DFT results

- orthorhombic AgNaRb2Se4Ti (space group C222, #21): PBEsol mean electronic dielectric constant ε_∞ 4.711, orientationally averaged refractive index in the long-wavelength limit 2.171
- orthorhombic Ga2STe2 (space group Imm2, #44), at a pressure of 6 GPa: LDA (remark: doubtful) mean electronic dielectric constant ε_∞ 10.58, orientationally averaged refractive index in the long-wavelength limit 3.253
- K3InP2 (space group Ibam): r2SCAN (remark: doubtful) mean electronic dielectric constant ε_∞ 5.768, orientationally averaged refractive index in the long-wavelength limit 2.402
- cubic CsH6LuRu (space group F-43m, #216): HLE16 mean electronic dielectric constant ε_∞ 4.888, orientationally averaged refractive index in the long-wavelength limit 2.211, n_e − n_o 0.000
- tetragonal BiOSbSr4 (space group I4mm, #107): PBEsol (remark: doubtful: two programs disagree under PBEsol) mean electronic dielectric constant ε_∞ 9.281, orientationally averaged refractive index in the long-wavelength limit 3.046
- monoclinic GeO7Sc2Sn (space group Cm, #8): HLE16 mean electronic dielectric constant ε_∞ 3.533, orientationally averaged refractive index in the long-wavelength limit 1.879
- tetragonal strontium tin oxide: PBEsol mean electronic dielectric constant ε_∞ 4.420, orientationally averaged refractive index in the long-wavelength limit 2.103, n_e − n_o 0.018
- rhombohedral caesium hexachloroniobate(V) (CsNbCl6) (space group R-3, #148), at a pressure of 8 GPa: AM05 mean electronic dielectric constant ε_∞ 4.941, orientationally averaged refractive index in the long-wavelength limit 2.223, n_e − n_o -0.002
- hexagonal barium monoaluminate (BaAl2O4) (space group P6_322, #182): LDA mean electronic dielectric constant ε_∞ 3.043, orientationally averaged refractive index in the long-wavelength limit 1.744, n_e − n_o 0.011 [measured: BaAl2O4 (P63): refractive index = 1.683 (at 589 nm)]
- HfTi2SiC4 (space group P3m1), +1.6% biaxial strain in the (0001) plane, other dimensions held: PBEsol (remark: doubtful) mean electronic dielectric constant ε_∞ 17.53, orientationally averaged refractive index in the long-wavelength limit 4.187
- orthorhombic strontium dioxide (SrO2) (space group Cmcm, #63), biaxial ε_∥ = +2%, (001) plane: AM05 mean electronic dielectric constant ε_∞ 2.765, orientationally averaged refractive index in the long-wavelength limit 1.663
- tetragonal sodium cadmium orthophosphate (NaCdPO4) (space group I-4, #82): r²SCAN+D3(BJ) mean electronic dielectric constant ε_∞ 2.455, orientationally averaged refractive index in the long-wavelength limit 1.567, n_e − n_o 0.001